First-principles data

Crystal & Symmetry & Method & Result & experiment \\
\hline
BaIrBe$_{2}$ & P6/mmm & r2SCAN & formation energy -0.21 eV per atom & - \\
Li2LaGaS4 & I-42m & r2SCAN & ε$_{∞}$ (r2SCAN) 5.69 & - \\
LaPdGe & Imm2 & r2SCAN & ρ 8.05 g/cm³; E$_{compound}$ − E$_{competing}$ phases 7 meV per atom; E$_{coh}$ 4.98 eV per atom; electronic density of states at the Fermi level N(E$_{F}$) 0.37 per eV per atom & - \\
ordered GaSb$_{0.25}$As$_{0.75}$ & P222$_{1}$ & r2SCAN+rVV10 & formation energy -0.36 eV per atom & - \\
Cs$_{2}$CuAuS$_{2}$ & C2/m & r2SCAN+rVV10 & theoretical bandgap 1.89 eV & - \\
CaRuSi & P4/nmm & r2SCAN & theoretical bandgap 0.00 eV & - \\
Hg$_{2}$GeO$_{4}$ & Fddd & r2SCAN+rVV10 & formation energy -1.05 eV per atom & - \\
CsBaBr3 & Pnma & HSE06 & theoretical minimum direct band gap 5.88 eV & - \\
Zr2AlSb3 & P-4m2 & r2SCAN+rVV10 & magnetic moment 0.00 Bohr magnetons per atom & - \\
NdRh2As2 & P4/nmm & r2SCAN & ρ 9.15 g/cm³; E$_{compound}$ − E$_{competing}$ phases 9 meV per atom; electronic density of states at the Fermi level N(E$_{F}$) 0.55 per eV per atom & - \\
titanium diphosphide (TiP$_{2}$) & I4/mcm & PBEsol & ρ 4.17 g/cm³; electronic density of states at the Fermi level N(E$_{F}$) 0.18 per eV per atom & TiP2 (phase not stated): density 4.272 g/cm³ (X-ray) \\
LaCoGe$_{3}$ (100) & I4mm & RPBE & DFT-RPBE adsorption energy E$_{ads}$ of H -0.26 eV & - \\